{"compound": "B2AsP", "space_group": "P-4m2", "method": "HSE06 hybrid DFT", "total magnetic moment per atom [μB per atom]": 0.0}
{"compound": "Ag2SrGeS4", "space_group": "I222", "method": "r2SCAN meta-GGA", "formation energy from the elements [eV atom⁻¹]": -0.9}
{"compound": "ThPt2", "space_group": "I4/mmm", "system": "(112) surface", "method": "r2SCAN meta-GGA", "work function φ [eV]": 3.8}
{"compound": "Sc3MoN4 (scandium molybdenum nitride)", "space_group": "P2/c", "method": "HSE06 hybrid DFT", "cell volume per atom [Å^3/atom]": 11}
{"compound": "Ta4Ga2C", "space_group": "Pbam", "method": "r2SCAN meta-GGA", "smallest principal value of the phonon-limited resistivity tensor at 300 K [uOhm cm]": 21.54}
{"compound": "InHf3N2", "space_group": "P63/mmc", "method": "r2SCAN meta-GGA", "shear modulus [GPa]": 117, "elastic modulus (E) [GPa]": 290}
{"compound": "YHfN2 (yttrium hafnium nitride)", "space_group": "R-3m", "system": "(10-17)-oriented surface", "method": "r2SCAN meta-GGA", "work function φ [eV]": 2.6}
{"compound": "Ta2Be3Zn", "space_group": "R-3m", "method": "r2SCAN+rVV10", "bulk modulus K [GPa]": 178}